[r²SCAN] ferroelectric orthorhombic HfO2, Ta-Sr pair (Ta_Hf–Sr_Hf) (remark: some electrons of Sr_Hf–Ta_Hf(-6) may be the host's own; Sr_Hf–Ta_Hf(-6) may not be converged; some electrons of Ta_Hf(-4) may be the host's own): Eb (energy cost of separating the pair) for Sr_Hf′′ + Ta_Hf′′′′ ⇌ (Sr_Hf-Ta_Hf)′′′′′′ = -0.91 eV
[PBE0] monoclinic ZrHfO4 (space group Pc), vacancy-Si pair (V_Hf–Si_Hf), ordered arrangement of the alloy atoms (remark: Si_Hf–v_Hf(-4) may not be converged; v_Hf can rearrange into a lower defect): Eb (energy cost of separating the pair) for Si_Hf× + V_Hf′′′′ ⇌ (Si_Hf-V_Hf)′′′′ = 1.32 eV
[PBE0] α-Al2O3, N-Cl pair (N_O–Cl_O): Eb (energy cost of separating the pair) for Cl_O• + N_O• ⇌ (Cl_O-N_O)•• = 0.14 eV, Eb (energy cost of separating the pair) for Cl_O• + N_O× ⇌ (Cl_O-N_O)• = 0.30 eV, Eb (energy cost of separating the pair) for Cl_O• + N_O′ ⇌ (Cl_O-N_O)× = 0.60 eV
[PBE0] alpha-quartz SiO2 (space group P3221), B on Si's site next to B on Si's site (remark: the host may rearrange around B_Si–B_Si(0)): Eb (energy cost of separating the pair) for B_Si× + B_Si× ⇌ (B_Si-B_Si)× = 2.00 eV
[HSE06] monoclinic ZrO2 (space group P21/c), La-C pair (La_Zr–C_O): Eb (energy cost of separating the pair) for EF = Ev + Eg/2 = 1.37 eV, Eb (energy cost of separating the pair) for n-type limit, EF = Ec = -0.81 eV, Eb (energy cost of separating the pair) for neutral pair from neutral constituents = 3.16 eV